{"formula": "one Sc atom replacing one Al atom 5.3 Å under the Al-terminated (110) face of Al3Ta", "xc": "RPBE on rescaled rev-vdW-DF2 geometries", "remark": "the same calculation in rev-vdW-DF2 missed its lab check on pure metals", "energy to replace one aluminum atom with scandium using the elemental solids as reservoirs [eV]": 1.04}
{"formula": "Br substituting for one N atom 0.8 Å below the N-terminated (10-11) surface of TaN in the ε phase", "case": "Br shifts off the site during geometry optimization", "xc": "r2SCAN+rVV10 on rescaled rev-vdW-DF2 geometries", "remark": "the same calculation in rev-vdW-DF2 missed its lab check on pure metals; metastable, as the impurity lies lower away from the site", "ΔE_sub, N replaced by Br, references gaseous HBr − ½ H2 (for Br) and gaseous NH3 − 3/2 H2 (for N) [eV]": -0.32, "solute segregation energy (zero at the corresponding site 4.8 Å deep, negative where this site is more stable) [eV]": -8.20}
{"formula": "substitutional Rh at a site 3.1 Å below the W(100) surface", "xc": "RPBE on rescaled rev-vdW-DF2 geometries", "remark": "the same calculation in rev-vdW-DF2 missed its lab check on pure metals", "energy to replace one tungsten atom with rhodium using the elemental solids as reservoirs [eV]": 0.93, "solute segregation energy (zero at the corresponding site 4.6 Å deep, negative where this site is more stable) [eV]": 0.24}
{"formula": "Ag substituted at the W position in non-crystalline Ru46W28N26", "case": "average over sites", "xc": "r2SCAN meta-GGA", "remark": "not checked against measurements; a learned potential made the glass; only 2 sites gave a value", "substitutional formation energy referenced to bulk Ag and bulk W [eV]": 2.09}
{"formula": "Au substituted at the Ru position in non-crystalline Ru70Ta30", "case": "average over sites", "xc": "r2SCAN meta-GGA", "remark": "not checked against measurements; a learned potential made the glass", "substitutional formation energy referenced to bulk Au and bulk Ru [eV]": 0.81}
{"formula": "Zr in place of one Ni atom 4.3 Å below the Al-terminated NiAl(100) surface", "xc": "BEEF-vdW on rescaled rev-vdW-DF2 geometries", "remark": "the same calculation in rev-vdW-DF2 missed its lab check on pure metals; the clean slab may be magnetic", "Zr_Ni defect formation energy (μ_Zr from solid Zr, μ_Ni from ferromagnetic bulk Ni) [eV]": 2.64}
{"formula": "sulfur replacing one silicon atom 4.6 Å beneath the C54-phase TiSi2(131) surface terminated by silicon and titanium", "case": "lattice constants ordered a < b < c", "xc": "rev-vdW-DF2", "remark": "this method missed its lab check on pure metals", "substitution energy ΔE_sub (S reservoir: H2S gas minus H2, Si reservoir: solid Si) [eV]": -0.41}
{"formula": "one Ir atom replacing one Si atom 1.5 Å under the Si-terminated (011) face of IrSi", "case": "indices refer to a cell with b < a < c", "xc": "BEEF-vdW on rescaled rev-vdW-DF2 geometries", "remark": "the same calculation in rev-vdW-DF2 missed its lab check on pure metals; a whole plane shifted sideways, so it may depend on the slab's size", "energy to replace one silicon atom with iridium using the elemental solids as reservoirs [eV]": 2.66}
{"formula": "Ge substituting for one Si atom in the top layer of Si/Ti-terminated TiSi(210)", "case": "lattice constants b < c < a", "xc": "BEEF-vdW on rescaled rev-vdW-DF2 geometries", "remark": "the same calculation in rev-vdW-DF2 missed its lab check on pure metals", "energy to replace one silicon atom with germanium using the elemental solids as reservoirs [eV]": -0.15, "solute segregation energy (zero at the corresponding site 5.0 Å deep, negative where this site is more stable) [eV]": -0.66}
{"formula": "Be substituted at the Zr position in non-crystalline Ni50Zr50", "case": "average over sites", "xc": "PBEsol on r2SCAN geometries", "remark": "not checked against measurements; a learned potential made the glass; only 2 sites gave a value", "substitutional formation energy referenced to bulk Be and bulk Zr [eV]": 0.55}
{"formula": "H in place of one Si atom 4.2 Å below the Si-terminated TaSi2(10-12) surface", "case": "H sits at the side of the vacancy, whose formation is included", "xc": "RPBE on rescaled rev-vdW-DF2 geometries", "remark": "the same calculation in rev-vdW-DF2 missed its lab check on pure metals", "substitution energy of H for Si, H from gaseous ½ H2, Si returned to solid Si [eV]": 2.43}
{"formula": "substitutional Ag at a site 1.4 Å below the Mo(100) surface", "xc": "BEEF-vdW on rescaled rev-vdW-DF2 geometries", "remark": "the same calculation in rev-vdW-DF2 missed its lab check on pure metals; run without spin, though it may be magnetic", "energy to replace one molybdenum atom with silver using the elemental solids as reservoirs [eV]": 1.53, "solute segregation energy (zero at the corresponding site 4.6 Å deep, negative where this site is more stable) [eV]": -0.64}